Computed values

HSE06 predicts that the O_N-Al_B complex in hexagonal BN (at the measured lattice, charge 0, spin 1/2, about Cs symmetry, nucleus: B with 3 N at 1.44 to 1.45 Å, 2.51 Å from the atom with the most spin, mean of 2 alike) (remark: in a test radical the isotropic part was over 25% off the all-electron value) has a principal ¹¹B hyperfine coupling constant of smallest magnitude of 0.10 MHz, an intermediate-magnitude principal value of the ¹¹B hyperfine tensor of -0.70 MHz, a principal ¹¹B hyperfine coupling constant with the largest absolute value of -2.60 MHz and a core polarisation term of the ¹¹B isotropic HFCC of -1.05 MHz.